rhombohedral copper aluminum oxide (01-12)/tetragonal rubidium azide (112) heterostructure
functional: r2SCAN+rVV10 with HSE06 band edges
valence band offset of CuAlO2 with respect to RbN3: 1.82 eV
conduction band offset of CuAlO2 with respect to RbN3: -0.24 eV